Simulation summary

We ran PBEsol on Al2Pd2La (space group P4/nmm) and found that its E_f is -0.85 eV/atom.